Within r²SCAN, an In atom (bonded to 5 O at 2.10 to 2.30 Å) in a-InGaZnO4 obtained at a quenching rate of 270 K ps⁻¹ (pristine structure from quench run 5) (remark: such values missed their lab check, which had only other elements; a learned potential made the glass) is found to have a quadrupole coupling C_Q of ¹¹⁵In of 201 MHz and a field-gradient asymmetry η of 0.81.